DFT results

4L-WSe2 (AbA/CaC/AcA/CaC), stacking listed bottom to top, anions in uppercase; r2SCAN+rVV10; lattice constant (fixed at the lone layer's): 3.303 Å
H2O adsorbed on Mo(111); detailed balance with unit sticking on optB88-vdW//rev-vdW-DF2 (remark: the same calculation in rev-vdW-DF2 missed its lab check on binding energies); log10 of the desorption rate constant in s⁻¹ (200 °C): 7.4; log10 of the desorption rate constant in s⁻¹ (300 °C): 8.7; log10 of the desorption rate constant in s⁻¹ (400 °C): 9.5
zinc-blende-type AlN alloyed with Y at a cation fraction of 33.3%, fully relaxed, single Al32Y16N48 SQS; r2SCAN+rVV10 (remark: not checked against measurements); energy relative to the wurtzite phase: 99.2 meV per formula unit
low quartz (silicon(IV) oxide), P at the Si position (P_Si), charge 0, spin 1/2, about C2 symmetry, nucleus: O with 2 Si at 1.61 to 1.62 Å, 4.09 Å from the atom with the most spin, mean of 2 alike; DFT-HSE06 (remark: this charge is never the stable one); principal ¹⁷O hyperfine value (smallest in size): -3.10 MHz; principal ¹⁷O hyperfine value (middle in size): -3.20 MHz; principal ¹⁷O hyperfine value (largest in size): -8.54 MHz; core-polarization part of the isotropic ¹⁷O hyperfine coupling: 1.28 MHz
gaseous tetrakis(dimethylamido)zirconium (Zr(NMe2)4), C atom (bonded to 3 H and N; one of 8 alike), free molecule; HSE06 ΔSCF on r2SCAN+rVV10 geometries (remark: its lab check passed, but lacked some of these elements); core-level C 1s binding energy (from the vacuum level, calibrated to one measured line): 290.84 eV; core-level C 1s binding-energy shift (relative to C bonded to 4 H in gaseous CH4): 0.00 eV
gas-phase dissociation RuMeCl2⁻ → RuCl2 + CH3⁻; ωB97M-V//ωB97X-D3(BJ) (remark: not checked against measurements); dissociation energy at 0 K: 4.44 eV
clean Cu(111), N atom (bonded to H, and to 3 Cu of the surface) of intact adsorbed NH, adsorbed at an areal density of 1.14/nm²; r2SCAN ΔSCF on r2SCAN+rVV10 geometries (remark: not checked against measurements); core-level N 1s binding-energy shift (relative to N bonded to 3 H in gaseous NH3, after adding the adsorbate-free surface's work function): -4.34 eV; initial-state part of the N 1s shift (relative to N bonded to 3 H in gaseous NH3, after adding the adsorbate-free surface's work function): 1.25 eV; final-state (screening) part of the N 1s shift (relative to N bonded to 3 H in gaseous NH3, after adding the adsorbate-free surface's work function): -5.59 eV
solid Ga2(C6H12NO)2(Me)4 (C6H12NO has SMILES CC([O-])=NC(C)(C)C), molecular crystal, space group P-1, hypothetical packing copied from the Al analogue; r2SCAN-D4//rev-vdW-DF2 (remark: the same calculation in rev-vdW-DF2 missed its lab check on differences between like compounds; melting and decomposition are ignored; this method overstates metal-organics' vapor pressures, on average over tenfold; a free molecule has an imaginary mode); log10 of the vapor pressure in Pa (-25 °C): 0.0; log10 of the vapor pressure in Pa (25 °C): 2.7; log10 of the vapor pressure in Pa (75 °C): 4.6; sublimation temperature at a vapor pressure of 1 Torr: 286 K